Calculated properties

crystal  case  functional  remark  lower bound on the transition state's imaginary frequency [cm-1]
(101) surface of α-cristobalite SiO2 with 4.9 Q³ silanols per nm²  reaction O-Ta(NMe2)3(OH)* + H2O → O-Ta(NMe2)2(OH)2* + HNMe2 (co-reactant's ligand exchange; following O-H* + Ta(NMe2)5 → O-Ta(NMe2)4* + HNMe2 and then O-Ta(NMe2)4* + H2O → O-Ta(NMe2)3(OH)* + HNMe2; the grafted Ta is bonded to one O of the surface), A_cell = 1.63 nm²  r2SCAN+rVV10  so low a frequency is only rough  75